{"formula": "WBeB2", "sg": "Cmcm", "xc": "DFT-r2SCAN", "volume per atom [A^3/atom]": 8.5}
{"formula": "monoclinic MgSnO₃", "sg": "C2/m", "xc": "r2SCANh", "magnetic moment per atom [μ_B/atom]": 0.00}